[GFN1-xTB (tight binding)] trigonal In₄P₃As (P3m1): softest optical mode frequency at q = 0 (negative if unstable) = 29.03 cm-1